Calculated properties

trigonal AuAgCuIn (P3m1), (11-20) surface plane, film 6.0 angstroms in thickness; HSE06; work function: 4.38 eV
monoclinic Ba4PtAg2 (C2/m), (110) surface plane, film 13.5 angstroms in thickness; optB88-vdW; work function: 2.61 eV
rhombohedral Mg2YPd4Al (R-3m), (11-20) surface plane, film 4.5 angstroms in thickness; HSE06; work function: 3.55 eV
orthorhombic Hf2AlSi2 (Immm), (100) surface plane, film 7.7 angstroms in thickness; LDA; work function: 4.50 eV
cubic Li2PtAl (F-43m), (110) surface plane, film 10.6 angstroms in thickness; r2SCAN+SOC; work function: 3.80 eV
cubic SrLaAgIn (F-43m), (110) surface plane, film 8.2 angstroms in thickness; HSE06; work function: 3.14 eV
Mn2ZrGe2, film, in (100) orientation,, around 8 Å in thickness, indices relative to the ordered structure's axes; HSE06 (remark: doubtful); work function: 4.52 eV
orthorhombic Sr2Au2Bi (Cmmm), (110) surface plane, film 13.5 angstroms in thickness; mTASK (remark: doubtful); work function: 1.62 eV
MgSc2N (P63/mmc), (11-20) surface, 8.0 Å film; GAM; work function: 3.23 eV
tetragonal In3BiTe4 (I4/mmm), (100) surface plane, film 6.2 angstroms in thickness; HISS (remark: doubtful); work function: 4.38 eV
hexagonal ScZr8 (P6/mmm), (10-10) surface plane, film 22.3 angstroms in thickness; PBEsol; work function: 4.24 eV
SrCaAg (C2/m), (110) surface, 16.1 Å film; HSE06; work function: 2.55 eV